DFT results

Calculations on the (111) surface of Cs2WBr6 (Fm-3m) (12.2 Å film) with r²SCAN yield a mean nearest-neighbour distance of 2.809 Å, a film thickness (nucleus to nucleus) of 9.154 Å and a smallest interatomic separation of 2.534 Å.

Calculations on the (100) surface plane of BaAg₂Bi₂ (P4/nmm) (9.9-Å-thick slab) with r²SCAN yield a mean nearest-neighbour distance of 3.005 Å, a film thickness (nucleus to nucleus) of 8.163 Å and a smallest interatomic separation of 2.850 Å.

Calculations on an ultrathin sheet of Al₆Te₅Se with r²SCAN yield a mean nearest-neighbour distance of 2.578 Å, an out-of-plane distance between the outermost atoms of 5.466 Å, an a-axis length of 4.055 Å, a lattice parameter b of 23.44 Å, a mean nearest-neighbour (NN) distance of tellurium for a coordination number of 3 of 2.679 Å and a mean nearest-neighbour (NN) distance of selenium for a coordination number of 3 of 2.483 Å.

Calculations on the (010) surface plane of RbGaP (C2/m) (4.0-Å-thick slab) with HSE yield a mean nearest-neighbour distance of 2.641 Å, a film thickness (nucleus to nucleus) of 3.463 Å and a smallest interatomic separation of 2.311 Å.

With GGA-PBEsol, we obtain for the (100) surface plane of Fe₃Pt (I4/mmm) (3.7-Å-thick slab) a mean nearest-neighbour distance of 2.484 Å, a film thickness (nucleus to nucleus) of 2.044 Å and a smallest interatomic separation of 2.435 Å.

With r²SCAN, we obtain for the (100) surface of IrGa2O6 (Pnnm) (9.0 Å film) a mean nearest-neighbour distance of 1.892 Å, a film thickness (nucleus to nucleus) of 8.680 Å and a smallest interatomic separation of 1.831 Å.

Calculations on the (100) surface of K2MgGeS4 (I-42m) (3.8 Å film) with HSE yield a mean nearest-neighbour distance of 2.504 Å, a film thickness (nucleus to nucleus) of 2.213 Å and a smallest interatomic separation of 2.242 Å.

Calculations on the (001) surface plane of FeCo₂ (C2/m) (7.9-Å-thick slab) with GGA-PBEsol yield a mean nearest-neighbour distance of 2.335 Å, a film thickness (nucleus to nucleus) of 6.976 Å and a smallest interatomic separation of 2.283 Å.

Calculations on the (0001) surface plane of MoRu₂ (P6₃/mmc) (13.0-Å-thick slab) with r²SCAN yield a mean nearest-neighbour distance of 2.601 Å, a film thickness (nucleus to nucleus) of 10.75 Å and a smallest interatomic separation of 2.592 Å.

Calculations on the (101̄0) surface plane of MgCuP (P6̄2m) (16.3-Å-thick slab) with r²SCAN yield a mean nearest-neighbour distance of 2.444 Å, a film thickness (nucleus to nucleus) of 15.18 Å and a smallest interatomic separation of 2.332 Å.

Calculations on the (100) surface of SrNbO3 (Pnma) (11.3 Å film) with r²SCAN yield a mean nearest-neighbour distance of 2.088 Å, a film thickness (nucleus to nucleus) of 10.47 Å and a smallest interatomic separation of 1.841 Å.

With r²SCAN, we obtain for the (010) surface plane of Ga₄NP₂As (Cm) (5.6-Å-thick slab) a mean nearest-neighbour distance of 2.135 Å, a film thickness (nucleus to nucleus) of 4.384 Å and a smallest interatomic separation of 1.860 Å.

Calculations on the (001) surface plane of Ta₂W (I4/mmm) (19.5-Å-thick slab) with r²SCAN yield a mean nearest-neighbour distance of 2.755 Å, a film thickness (nucleus to nucleus) of 17.67 Å and a smallest interatomic separation of 2.695 Å.

With r²SCAN, we obtain for the (001) surface plane of ScPtIn₂ (Cmcm) (11.4-Å-thick slab) a mean nearest-neighbour distance of 2.778 Å, a film thickness (nucleus to nucleus) of 10.55 Å and a smallest interatomic separation of 2.715 Å.

With HSE, we obtain for the (100) surface plane of KGeNO (Pca2₁) (5.7-Å-thick slab) a mean nearest-neighbour distance of 1.963 Å, a film thickness (nucleus to nucleus) of 5.266 Å and a smallest interatomic separation of 1.700 Å.

Calculations on the (010) surface plane of SrCaAuZn (Amm2) (4.3-Å-thick slab) with r²SCAN yield a mean nearest-neighbour distance of 2.828 Å, a film thickness (nucleus to nucleus) of 3.430 Å and a smallest interatomic separation of 2.596 Å.

Calculations on the (010) surface plane of BaCuSn (C2/m) (8.7-Å-thick slab) with r²SCAN yield a mean nearest-neighbour distance of 2.732 Å, a film thickness (nucleus to nucleus) of 6.739 Å and a smallest interatomic separation of 2.479 Å.

Calculations on the (010) surface plane of TiCoAl₄ (Amm2) (9.8-Å-thick slab) with r²SCAN yield a mean nearest-neighbour distance of 2.515 Å, a film thickness (nucleus to nucleus) of 8.087 Å and a smallest interatomic separation of 2.343 Å.

Calculations on the (101̄0) surface plane of Mg₃TiRh₄ (R3̄m) (5.0-Å-thick slab) with r²SCAN yield a mean nearest-neighbour distance of 2.508 Å, a film thickness (nucleus to nucleus) of 4.049 Å and a smallest interatomic separation of 2.295 Å.

With r²SCAN, we obtain for the (110) surface plane of MgScRhZn (F4̄3m) (11.3-Å-thick slab) a mean nearest-neighbour distance of 2.699 Å, a film thickness (nucleus to nucleus) of 9.244 Å and a smallest interatomic separation of 2.551 Å.

With r²SCAN, we obtain for the (112̄0) surface plane of Mg₄IrPtAl₂ (P6̄m2) (10.8-Å-thick slab) a mean nearest-neighbour distance of 2.623 Å, a film thickness (nucleus to nucleus) of 8.902 Å and a smallest interatomic separation of 2.370 Å.

With r²SCAN, we obtain for the (11-20) surface of AgSb3 (R-3m) (12.6 Å film) (remark: doubtful: the cell's symmetry or starting geometry may have kept it from a lower structure) a mean nearest-neighbour distance of 2.860 Å and a smallest interatomic separation of 2.795 Å.

With GGA-PBEsol, we obtain for the (010) surface plane of La₃Mn₂N₅ (Immm) (3.7-Å-thick slab) (remark: not the ground state) a mean nearest-neighbour distance of 2.011 Å, a film thickness (nucleus to nucleus) of 3.110 Å and a smallest interatomic separation of 1.791 Å.

Calculations on a sheet of NbGeTe4 (Cmc21) (1 layer) with r²SCAN+D3(BJ) yield a mean nearest-neighbour distance of 2.751 Å, an out-of-plane distance between the outermost atoms of 7.220 Å, an a-axis length of 3.836 Å and a lattice parameter b of 10.85 Å.

With HSE, we obtain for the (101̄0) surface plane of Cd₆SSe₅ (P31m) (19.2-Å-thick slab) a mean nearest-neighbour distance of 2.596 Å, a film thickness (nucleus to nucleus) of 17.62 Å and a smallest interatomic separation of 2.530 Å.

Calculations on the (112̄0) surface plane of Y₄CuZn₂Ga (R3̄m) (12.4-Å-thick slab) with r²SCAN yield a mean nearest-neighbour distance of 2.966 Å, a film thickness (nucleus to nucleus) of 10.04 Å and a smallest interatomic separation of 2.797 Å.

Calculations on the (0001) surface plane of ScPd₂In₂ (P3̄m1) (10.9-Å-thick slab) with r²SCAN yield a mean nearest-neighbour distance of 2.720 Å, a film thickness (nucleus to nucleus) of 9.184 Å and a smallest interatomic separation of 2.694 Å.

Calculations on the (001) surface plane of Mo₂VO₆ (P4₂/mnm) (4.2-Å-thick slab) with r²SCAN yield a mean nearest-neighbour distance of 1.817 Å, a film thickness (nucleus to nucleus) of 3.526 Å and a smallest interatomic separation of 1.779 Å.

Calculations on the (010) surface plane of Au₅Sn₂Sb₂ (C2/m) (4.4-Å-thick slab) with GGA-PBEsol yield a mean nearest-neighbour distance of 2.679 Å, a film thickness (nucleus to nucleus) of 3.621 Å and a smallest interatomic separation of 2.623 Å.

Calculations on a (110) film of SrFeN2 (about 9 Å thick (on the ordered crystal's own axes), with P for the outermost N) with GGA-PBEsol yield a mean nearest-neighbour distance of 1.983 Å, an out-of-plane distance between the outermost atoms of 8.936 Å and a distance from a substituted site to the nearest host atom in the film of 2.071 Å.

Calculations on the (100) surface of SrCaHgP2 (Cmc21) (8.5 Å film) with HSE yield a mean nearest-neighbour distance of 2.672 Å, a film thickness (nucleus to nucleus) of 6.821 Å and a smallest interatomic separation of 2.496 Å.

Calculations on the (100) surface of Y5SiSe5 (C2/m) (18.2 Å film) with r²SCAN yield a mean nearest-neighbour distance of 2.827 Å, a film thickness (nucleus to nucleus) of 16.74 Å and a smallest interatomic separation of 2.734 Å.